Computed values

With AM05, we obtain for Pt2Te2SeS (Pm) a D(E) averaged from about 0.2 eV below to about 0.2 eV above EF of 0.326 states/eV per atom.
Calculations on HfSnTe₄ (P3m1) with HSE06+D3(BJ) yield a D(E) averaged from about 0.2 eV below to about 0.2 eV above EF of 0.178 states/eV per atom, a Voigt–Reuss–Hill shear modulus of 18.85 GPa, a Hill Young's modulus EH of 47.80 GPa, an elastic constant C11 of 81.72 GPa, an elastic constant C12 of 27.03 GPa and an elastic constant C13 of 16.27 GPa.
With r²SCAN, we obtain for MgAuIn (F-43m) (on the lattice of MgPtIn) a D(E) averaged from about 0.2 eV below to about 0.2 eV above EF of 0.361 states/eV per atom and a ⟨vF⟩ of 11.56 10⁵ m/s.
With HSE, we obtain for Rh₃Zn₂Sb (P3̄m1) a D(E) averaged from about 0.2 eV below to about 0.2 eV above EF of 0.332 states/eV per atom, a Voigt–Reuss–Hill shear modulus of 70.75 GPa, a Hill Young's modulus EH of 188.8 GPa, an elastic constant C11 of 298.2 GPa, an elastic constant C12 of 139.4 GPa and an elastic constant C13 of 132.4 GPa.
Calculations on LaMgAg (I4/mmm) with LDA+SOC yield a D(E) averaged from about 0.2 eV below to about 0.2 eV above EF of 1.025 states/eV per atom.
Calculations on TaMoIr2 (I-4m2) with r²SCAN yield a D(E) averaged from about 0.2 eV below to about 0.2 eV above EF of 0.830 states/eV per atom and a ⟨vF⟩ of 4.147 10⁵ m/s.
With rev-vdW-DF2, we obtain for Y₂RhSi (Amm2) a D(E) averaged from about 0.2 eV below to about 0.2 eV above EF of 0.707 states/eV per atom and a ⟨vF⟩ of 3.053 10⁵ m/s.
Calculations on RbKHgP (P6₃mc) with r²SCAN yield a D(E) averaged from about 0.2 eV below to about 0.2 eV above EF of 0.729 states/eV per atom.
Calculations on SnTe (P4₂/mmc) (fixed PtTe cell) with DFT-LDA (remark: doubtful) yield a D(E) averaged from about 0.2 eV below to about 0.2 eV above EF of 0.464 states/eV per atom.
Calculations on Ni₂AuIn (P4/mmm) with GGA-PBEsol (remark: doubtful) yield a D(E) averaged from about 0.2 eV below to about 0.2 eV above EF of 0.340 states/eV per atom and a ⟨vF⟩ of 3.424 10⁵ m/s.
Calculations on MoAs₂ (C2/m) (+2.25% [001]/[010] shear strain) with AM05 yield a D(E) averaged from about 0.2 eV below to about 0.2 eV above EF of 0.359 states/eV per atom.
With DFT-LDA, we obtain for YAgCu (I4mm) a D(E) averaged from about 0.2 eV below to about 0.2 eV above EF of 0.414 states/eV per atom and a ⟨vF⟩ of 5.746 10⁵ m/s.